1. La2ThGeNb2O12 [C2/c], temperature: 600: Boltzmann equation in r2SCAN mean lattice thermal conductivity in r2SCAN at 600 K 1.46 W/(m K), lattice thermal conductivity in its worst direction at 600 K by the Boltzmann equation in r2SCAN 1.37 W/(m K), ratio of the best direction's lattice thermal conductivity to the worst's at 600 K by the Boltzmann equation in r2SCAN 1.16, mean width of the phonons, as a share of their frequency, at 600 K by the Boltzmann equation in r2SCAN 6.16 %, share of the lattice thermal conductivity that is tunnelling between modes at 600 K by the Boltzmann equation in r2SCAN 51.72 %